At the harmonic transition-state theory on optB88-vdW//rev-vdW-DF2 level, the reaction cyclo[C(CHCH3)CHCH(O)CHCHCH]* → cyclo[C(CHCH2)CHCH(O)CHCHCH]* + H* on Mo(111) (remark: the same calculation in rev-vdW-DF2 missed its lab check on barriers) shows a log10 of the forward rate coefficient in s⁻¹ at 200 °C of 10.0, a log10 of the forward rate coefficient in s⁻¹ at 300 °C of 10.6, a log10 of the forward rate coefficient in s⁻¹ at 400 °C of 11.0 and a log10(k$_{rev}$/s⁻¹) at 300 °C, per site at unit coverages of 6.3.
At the harmonic transition-state theory on rev-vdW-DF2 level, the reaction RuO(tmm)* → RuO* + tmm* on Ru(10-15) (tmm: trimethylenemethane) (remark: this method missed its lab check on barriers) shows a log10 of the forward rate coefficient in s⁻¹ at 200 °C of 6.5, a log10 of the forward rate coefficient in s⁻¹ at 300 °C of 7.6, a log10 of the forward rate coefficient in s⁻¹ at 400 °C of 8.5 and a log10(k$_{rev}$/s⁻¹) at 300 °C, per site at unit coverages of 7.3.
According to harmonic transition-state theory on optB88-vdW//rev-vdW-DF2, the dissociation RhO(Me-amd)* → RhO* + Me-amd* on the Rh(111) surface (Me-amd: N,N'-dimethylacetamidinate) (remark: the same calculation in rev-vdW-DF2 missed its lab check on barriers) has a log10 of the forward rate coefficient in s⁻¹ at 200 °C of 7.3, a log10 of the forward rate coefficient in s⁻¹ at 300 °C of 8.5, a log10 of the forward rate coefficient in s⁻¹ at 400 °C of 9.3 and a log10(k$_{rev}$/s⁻¹) at 300 °C, per site at unit coverages of 11.3.